DFT results

We ran r2SCAN on defect complex of an oxygen vacancy and an added hydrogen atom near the a-Al2O3/a-SiO2 heterointerface (5.2 Å into the amorphous Al2O3 from interface 1) (remark: one site in one model; includes a wider rearrangement of the stack; a lower structure may be missing; the passivant doesn't stay bonded at the defect; binding against interstitial H probably comes from the glass's unlike sites, not an attraction; its depth differs with its charge; not checked against measurements) and found that its EB, positive when bound, relative to interstitial H 2.1 Å deep in amorphous Al2O3, EF at the centre of the amorphous Al2O3 gap is 1.35 eV.